DFT results

Task: estimate the r2SCAN result for intermetallic TiAl5 [Cm].
Answer: mean distance from the Ti site to its 12 nearest neighbours 2.813 Å

Task: estimate the r2SCAN result for intermetallic TiRh [P2/m].
Answer: mean distance from the Ti site to its 12 nearest neighbours 2.786 Å